Simulation summary

PBEsol (partly with r2SCAN force constants) + T-matrix and Boltzmann transport predicts that a boron substitutional on beryllium in α-BeO (RTA at 300 K, 1×10²⁰ cm⁻³ defects in the -1 charge state, B displaced from the lattice site on relaxation, without phonon–carrier scattering) (remark: the same calculation in r2SCAN missed its lab check on dopants that give free carriers; the defect's scattering is probably a little low) has a phonon frequency (below which 50% of the heat is carried) of 7.9 THz and a phonon mean free path (below which 50% of the heat is carried) of 36 nm.

harmonic transition-state theory on r2SCAN+rVV10//rev-vdW-DF2 gives CHCHCHCHCO* dissociation to CCHCHCHCO* + H* at the (0001) surface of cobalt (remark: the same calculation in rev-vdW-DF2 missed its lab check on barriers; its magnetic state may differ from rev-vdW-DF2's) a log10 of the backward rate constant in s⁻¹ (300 °C, per site at unit coverages) of 8.1.

ωB97M-V//r2SCAN+rVV10 predicts that the reaction O-H* + Mo(NtBu)2(NMe2)2 → O-Mo(NtBu)(NHtBu)(NMe2)2* (Mo(NtBu)2(NMe2)2 = bis(tert-butylimido)bis(dimethylamido)molybdenum) on amorphous Al$_{2}$O$_{3}$ with 7.2 OH/nm² (surface cell area 2.22 nm²) (remark: r2SCAN+rVV10 missed its lab check on barriers; a lower path may exist; a proton moves first, over the path's highest saddle; one patch of a glass that a learned potential made; the slab has a lower form) has a transition-state energy (relative to the separated reactants, after a proton's move) of -1.72 eV and a transition-state energy of a proton's move on adsorption (relative to the separated reactants) of -1.56 eV.

HSE06 gives a Si atom (bonded to 4 N at 1.74 to 1.81 Å; 5.2 Å into the amorphous Si3N4 from the interface) in a stack of Si$_{3}$N$_{4}$-covered GaN(1$\bar{1}$00) (remark: one small model of the interface) an intrinsic-atomic-orbital (IAO) charge of Si (ground state) of 1.44 e.

r2SCAN+rVV10 predicts that an O atom (in ClOS; bonded to S, and to Si of the surface) of reacted SOCl2 (split into ClOS (on Si) and Cl (on Ge)) on Si0.5Ge0.5(100)-(2×1), with one H on each dimer atom (coverage 0.82 per nm²) (remark: one random arrangement of the alloy; other products may be lower) has a bond length O-S of 1.63 Å, a bond length O-Si (to the surface) of 1.68 Å and a height above the adsorbate-free surface's top heavy atom of 1.5 Å.

transition-state theory on RPBE with r2SCAN+rVV10's prefactor gives a lone Cu adatom at a B-type step edge on the Cu(111) surface (remark: the same calculation in r2SCAN+rVV10 missed its lab check on barriers) a rate per path of hopping along the step's foot (25 °C) of 2.6e+07 s⁻¹, a rate per path of hopping along the step's foot (100 °C) of 2.6e+08 s⁻¹, a rate per path of hopping along the step's foot (250 °C) of 3.5e+09 s⁻¹ and a rate per path of hopping along the step's foot (400 °C) of 1.5e+10 s⁻¹.

B2GP-PLYP-D3(BJ)//ωB97X-D3(BJ) predicts that the gas-phase ion-pair formation e⁻ + ReCl4 → ReCl3⁺ + Cl⁻ + e⁻ (remark: not checked against measurements) has a thermochemical threshold energy at 0 K of 7.96 eV.

HSE06+rVV10 on r2SCAN+rVV10 geometries gives a lone ruthenium (Ru) atom on free-standing pristine monolayer 1H-MoS$_{2}$, lattice stretched 4% in both in-plane directions (adsorption configuration, supercell of 81 atoms excluding the adatom) a highest filled level relative to the vacuum (on the atom's side) of -5.50 eV and a lowest empty level relative to the vacuum (on the atom's side) of -4.68 eV.

PBEsol (partly with r2SCAN force constants) + T-matrix and Boltzmann transport predicts that Zn on B's site in cubic BAs (F-43m) (charge -1, no free-carrier scattering, 1e20 defects/cm³) (remark: the same calculation in r2SCAN missed its lab check on dopants that give free carriers) has a mean phonon-defect scattering rate (1.5 THz) of 0.39 ns⁻¹, a mean phonon-defect scattering rate (2 THz) of 1.7 ns⁻¹, a mean phonon-defect scattering rate (3 THz) of 89 ns⁻¹, a mean phonon-defect scattering rate (4 THz) of 85 ns⁻¹, a mean phonon-defect scattering rate (6 THz) of 53 ns⁻¹ and a mean phonon-defect scattering rate (8 THz) of 34 ns⁻¹.

RPBE gives self-diffusion along the symmetric tilt grain boundary of hcp Ti (boundary plane (10$\bar{1}$2), tilt axis [1$\bar{2}$10]) (remark: the same calculation in r2SCAN missed its lab check) a migration barrier of the Ti self-interstitial (along [1-210]) of 0.17 eV and a migration barrier of the Ti self-interstitial (along [10-1-1]) of 0.45 eV.

harmonic transition-state theory on r2SCAN+rVV10//rev-vdW-DF2 predicts that the step in which adsorbed Rh(CH$_{2}$CHCH$_{2}$)$_{2}$ and adsorbed O react to give adsorbed Rh(CH$_{2}$CHCH$_{2}$) and adsorbed CH$_{2}$CHCH$_{2}$O on Rh(111) (remark: the same calculation in rev-vdW-DF2 missed its lab check on barriers; only an estimate, as no saddle converged; the slab's lower magnetic state isn't used) has a log10 of the forward rate constant in s⁻¹ (200 °C, per site at unit coverages) of -2.8, a log10 of the forward rate constant in s⁻¹ (300 °C, per site at unit coverages) of -0.1, a log10 of the forward rate constant in s⁻¹ (400 °C, per site at unit coverages) of 1.9 and a log10 of the backward rate constant in s⁻¹ (300 °C, per site at unit coverages) of 5.5.

B2GP-PLYP-D3(BJ)//ωB97X-D3(BJ) predicts that gaseous WOS (name: oxosulfidotungsten) (remark: not checked against measurements; a ground state's spin is unsure; spin-contaminated) has a vertical ionization energy of 8.44 eV and an adiabatic ionization energy of 8.32 eV.

ωB97M-V//ωB97X-D3(BJ) gives the reaction VO$_{2}$Cl⁺(g) → VOCl(g) + O⁺(g) (remark: not checked against measurements; unsure, as CCSD(T) disagrees; the double hybrid and the other functionals disagree) a dissociation energy at 0 K of 7.53 eV.

r2SCAN+rVV10 predicts that tetragonal-phase Hf$_{0.5}$Zr$_{0.5}$O$_{2}$ with space group P42/nmc (epitaxially strained to the (101) plane of the polar phase at +3% biaxial strain, in its own lowest-energy orientation, single Hf$_{16}$Zr$_{16}$O$_{64}$ SQS) (remark: not checked against measurements; the tetragonal cell is distorted, and is tetragonal only on average) has a mean optical permittivity of 4.85.

r2SCAN gives a fluorine substitutional on oxygen next to an oxygen-site vacancy in rutile GeO$_{2}$ (P4$_{2}$/mnm) (in the lowest-lying minimum on its diffusion path) (remark: a rival form or path lies close; not checked against measurements) a relaxation volume (charge +1, Fermi level at the valence band top) of -1.1 Å³ and a relaxation volume (charge +1, Fermi level at the conduction band bottom) of 7.1 Å³.

r2SCAN+SOC + Boltzmann transport with a constant mean free path predicts that BePd$_{2}$ (I4/mmm) (relaxed using the r2SCAN functional) (remark: not checked against measurements) has a transverse orbital magnetoresistance Δρ/ρ (averaged over three axes, with field times mean free path at 100 T nm) of 0.31 %, a transverse orbital magnetoresistance Δρ/ρ (averaged over three axes, with field times mean free path at 1000 T nm) of 13 %, a longitudinal orbital magnetoresistance Δρ/ρ (averaged over three axes, with field times mean free path at 100 T nm) of 0.091 % and a longitudinal orbital magnetoresistance Δρ/ρ (averaged over three axes, with field times mean free path at 1000 T nm) of 3.6 %.